DFT results

Calculations on a neutral Hg-on-Zn antisite (site 2 of 2) in Hg3Zn4S7 [I-4m2] (28-atom cell, from the pure elements) with r2SCAN yield a formation enthalpy of 1.59 eV.
Calculations on MnAl [P4/mmm, tetragonal] with WC yield a magnetization M of 1.12 μ_B/atom.